Simulation summary

PBEsol run on titanium mononitride (TiN) (space group Fm-3m, cubic), [111] tensile test at a constant confining pressure of 4 GPa, other stresses relaxed, stress and strain measured from the hydrostatically compressed state (remark: past the first instability in r2SCAN) finished: true stress σ at a tensile strain of 17.5% = 69.2 GPa, true stress σ at a tensile strain of 20% = 77.1 GPa, true stress σ at a tensile strain of 22.5% = 84.2 GPa, true stress σ at a tensile strain of 25% = 90.7 GPa, true stress σ at a tensile strain of 27.5% = 96.6 GPa, true stress σ at a tensile strain of 30% = 101.8 GPa
PBEsol run on gallium(III) arsenide (GaAs) (space group F-43m, cubic), [100] tensile test at a constant confining pressure of 8 GPa, other stresses relaxed, stress and strain measured from the hydrostatically compressed state finished: true stress σ at a tensile strain of 1% = 0.84 GPa, true stress σ at a tensile strain of 2.5% = 2.17 GPa, true stress σ at a tensile strain of 5% = 4.60 GPa, true stress σ at a tensile strain of 7.5% = 7.16 GPa, true stress σ at a tensile strain of 10% = 9.82 GPa, true stress σ at a tensile strain of 12.5% = 12.5 GPa
r2SCAN run on aluminum nitride (AlN) (space group P63mc, hexagonal), ordered alloy with S on 1 of 8 N sites, WZ structure, P3m1 Al8N7S cell, charge state q = 0, tension ∥ [0001], other σ_ij = 0 (remark: run without spin, though a magnetic state lies lower at the highest stress) finished: true stress σ at a tensile strain of 1% = 3.14 GPa, true stress σ at a tensile strain of 2.5% = 7.88 GPa, true stress σ at a tensile strain of 5% = 15.6 GPa, true stress σ at a tensile strain of 7.5% = 22.6 GPa, true stress σ at a tensile strain of 10% = 28.1 GPa, true stress σ at a tensile strain of 11.8% = 30.4 GPa
RPBE run on C (space group Fd-3m), ordered alloy with Sn on 1 of 16 C sites, neutral C15Sn cell of symmetry F-43m, in tension along [111], other stresses relaxed finished: true stress σ at a tensile strain of 1% = 5.00 GPa, true stress σ at a tensile strain of 2.5% = 10.8 GPa, true stress σ at a tensile strain of 3.8% = 13.6 GPa, true stress σ at a tensile strain of 4.4% = 14.3 GPa, true stress σ at a tensile strain of 5% = 14.5 GPa, true stress σ at a tensile strain of 5.6% = 14.1 GPa